First-principles data

| Compound | Symmetry | Theory | Result | measured |
|---|---|---|---|---|
| CuHgSSe | P3m1, #156 | PET-OMat-S (machine-learned potential) | Voigt–Reuss–Hill shear modulus 12.77 GPa; Young's modulus (Voigt–Reuss–Hill average) 35.64 GPa; elastic stiffness c11 71.92 GPa; elastic stiffness c12 47.76 GPa; elastic stiffness c13 43.98 GPa; elastic stiffness c33 95.64 GPa | - |
| B2GeMgN4 | I-42m, #121 | PBEsol | Voigt–Reuss–Hill shear modulus 142.8 GPa; Young's modulus (Voigt–Reuss–Hill average) 359.4 GPa; elastic stiffness c11 353.7 GPa; elastic stiffness c12 188.9 GPa; elastic stiffness c13 172.9 GPa | - |
| ordered GaTe0.5Se0.5 | P-3m1, #164 | PET-OMAD-S+D3(BJ) (machine-learned potential) | Voigt–Reuss–Hill shear modulus 21.91 GPa; Young's modulus (Voigt–Reuss–Hill average) 54.73 GPa; elastic stiffness c11 86.45 GPa; elastic stiffness c12 25.58 GPa; elastic stiffness c13 14.79 GPa; elastic stiffness c33 54.76 GPa | - |
| Al5As2N2P | R3m, #160 | PET-MAD-S 1.6 (machine-learned potential) | Voigt–Reuss–Hill shear modulus 50.74 GPa; Young's modulus (Voigt–Reuss–Hill average) 129.7 GPa; elastic stiffness c11 151.3 GPa; elastic stiffness c12 57.17 GPa; elastic stiffness c13 59.34 GPa; elastic stiffness c33 240.1 GPa | - |
| GeV8 | I4/mmm, #139 | SevenNet-0 (machine-learned potential) | Voigt–Reuss–Hill shear modulus 33.35 GPa; Young's modulus (Voigt–Reuss–Hill average) 94.43 GPa; elastic stiffness c11 274.6 GPa; elastic stiffness c12 154.4 GPa; elastic stiffness c13 146.3 GPa; elastic stiffness c33 244.8 GPa | - |
| Ba2YBiO2Te3 | Cm | MACE-MPA-0 (machine-learned potential) | Voigt–Reuss–Hill shear modulus 18.99 GPa; Young's modulus (Voigt–Reuss–Hill average) 47.47 GPa; ν_VRH 0.250; aggregate compressional wave velocity V_P 3.077 km/s; polycrystalline shear wave velocity 1.777 km/s; θ_D from the mean sound velocity 188.4 K | - |
| 2H-silicon | - | GFN1-xTB (tight binding) | Voigt–Reuss–Hill shear modulus 44.64 GPa; Young's modulus (Voigt–Reuss–Hill average) 113.5 GPa; elastic stiffness c11 150.4 GPa; elastic stiffness c12 53.74 GPa; elastic stiffness c13 41.77 GPa; elastic stiffness c33 170.9 GPa | Si (Fd-3m): shear modulus 64.1 GPa, Young's modulus 161 GPa (polycrystal, polysilicon) |
| Cd4MnSe4Te | I-4, #82 | HSE06 | Voigt–Reuss–Hill shear modulus 15.90 GPa; Young's modulus (Voigt–Reuss–Hill average) 42.94 GPa; elastic stiffness c11 65.38 GPa; elastic stiffness c12 36.87 GPa; elastic stiffness c13 41.58 GPa; elastic stiffness c33 60.30 GPa | - |